Simulation summary

At the PBE+D3(BJ) level, VSnS4 (space group P-3m1) (+1% uniaxial strain along [1-100]) shows a mean transverse strain ε_trans of -0.311 %.

At the GGA-PBEsol level, rhombohedral indium oxide (under uniaxial strain of +3% in the [0001] direction) shows a mean transverse strain ε_trans of -0.779 %.

According to GGA-PBEsol, NbLi₂AsO₆ (space group R3) (under uniaxial strain of +1.5% in the [0001] direction) has a mean transverse strain ε_trans of -0.085 %.

According to GGA-PBEsol, Al₆AgAuLa₂ (space group P4mm) (under uniaxial strain of -2% in the [010] direction) has a mean transverse strain ε_trans of 0.528 %.

According to GGA-PBEsol, Pb₂Mo (space group P6₄22) (under uniaxial strain of -0.75% in the [1-100] direction) has a mean transverse strain ε_trans of 0.229 %.

At the GGA-PBE level, ZnCa₂N₂ (space group I4/mmm) (under uniaxial strain of +2.4% in the [110] direction) shows a mean transverse strain ε_trans of -0.421 %.

According to rVV10, titanium disulfide (TiS₂) (space group P6₃/mmc) (under uniaxial strain of -1.5% in the [0001] direction) has a mean transverse strain ε_trans of 0.141 %.

According to GGA-PBE, ordered CdS₀.₂Se₀.₄Te₀.₄ (space group R3m) (under uniaxial strain of +1% in the [0001] direction) has a mean transverse strain ε_trans of -0.289 %.

At the DFT-LDA level, SRO (SrRuO₃) (space group I4/mcm) (under uniaxial strain of +1.2% in the [110] direction) shows a mean transverse strain ε_trans of -0.400 %.

According to GGA-PBE, CuAu-ordered GaAs₀.₅Sb₀.₅ (space group P-4m2) (under uniaxial strain of -0.5% in the [001] direction) has a mean transverse strain ε_trans of 0.151 %.

According to PBE+D3(BJ), InVP2Br2 (space group P-6m2) (-1% uniaxial strain along [1-100]) has a mean transverse strain ε_trans of 0.309 %.

According to GGA-PBE, MnCdSe₂ (space group R-3m) (under uniaxial strain of +0.75% in the [0001] direction) has a mean transverse strain ε_trans of -0.243 %.